First-principles data

the gas-phase ligand exchange PtCl2(CO)2 + GeH4 → PtHCl(CO)2 + GeH3Cl | PBE0-D3(BJ)//ωB97X-D3(BJ) (remark: not checked against measurements) | transition-state enthalpy at 298 K (relative to the separated reactants, singlet path, step 1 of 2): 95.9 kJ/mol
exchange reaction TiF₄(g) + Ga(CH₃)₃(g) → Ti(CH₃)F₃(g) + Ga(CH₃)₂F(g) | PBE0-D3(BJ)//ωB97X-D3(BJ) (remark: not checked against measurements; DFT didn't confirm the whole path) | transition-state enthalpy at 298 K (relative to the separated reactants, singlet path, step 1 of 2): 2.2 kJ/mol
the gas-phase ligand exchange MoO2Br2 + TiCl4 → MoO2BrCl + TiBrCl3 | r2SCAN-D4//ωB97X-D3(BJ) (remark: not checked against measurements; a lower saddle may exist) | transition-state enthalpy at 298 K (relative to the separated reactants, singlet path, step 1 of 2): 30.6 kJ/mol
gas-phase oxidative addition RhCp + PH3 → RhH(PH2)Cp | CCSD(T)//ωB97X-D3(BJ) (remark: the same calculation in ωB97M-V missed its lab check on activation energies; one step's saddle wasn't found in DFT; its basis overbinds saddles with such heavy atoms, so the barrier is probably too low) | transition-state enthalpy at 298 K (relative to the separated reactants, triplet path, step 2 of 2): -128.3 kJ/mol
gas-phase ligand exchange Ti(CH3)CpCl2 + Al(CH3)3 → Ti(CH3)2CpCl + Al(CH3)2Cl | PBE0-D3(BJ)//ωB97X-D3(BJ) (remark: not checked against measurements) | transition-state enthalpy at 298 K (relative to the separated reactants, singlet path, step 2 of 2): -1.1 kJ/mol
exchange reaction ScBr₃(g) + SiH₂Cl₂(g) → ScHBr₂(g) + SiHBrCl₂(g) | PBE0-D3(BJ)//ωB97X-D3(BJ) (remark: not checked against measurements) | transition-state enthalpy at 298 K (relative to the separated reactants, singlet path, step 1 of 2): 32.5 kJ/mol
gas-phase reaction Hf(CH3)2Cp2 + Si(CH3)(OSiH3)3 → Hf(CH3)3Cp + Si(OSiH3)3(cyclo[CHCHCHCHCH]), second reactant: a molecular model of a methyl; surface modeled: a low-k organosilicate | ωB97M-V//ωB97X-D3(BJ) (remark: not checked against measurements; DFT didn't confirm the whole path; part of the path wasn't followed, so the barrier may be higher) | transition-state enthalpy at 298 K (relative to the separated reactants, singlet path): 253.3 kJ/mol
exchange reaction ZrF₄(g) + BCl₃(g) → ZrClF₃(g) + BCl₂F(g) | CCSD(T)//ωB97X-D3(BJ) (remark: not checked against measurements; its basis overbinds saddles with such heavy atoms, so the barrier is probably too low) | transition-state enthalpy at 298 K (relative to the separated reactants, singlet path, step 1 of 2): -11.3 kJ/mol
exchange reaction Pt(CH₂CHCH₂)₂(g) + GeH₄(g) → PtH(CH₂CHCH₂)(g) + GeH₃CH₂CHCH₂(g) | PW6B95-D3(BJ)//ωB97X-D3(BJ) (remark: not checked against measurements) | transition-state enthalpy at 298 K (relative to the separated reactants, singlet path, step 2 of 2): 79.7 kJ/mol
the gas-phase addition CrO2Cl2 + BCl3 → CrO(BCl2O)Cl3 | PBE0-D3(BJ)//ωB97X-D3(BJ) (remark: not checked against measurements; part of the path wasn't followed, so the barrier may be higher) | transition-state enthalpy at 298 K (relative to the separated reactants, singlet path, step 2 of 2): 46.4 kJ/mol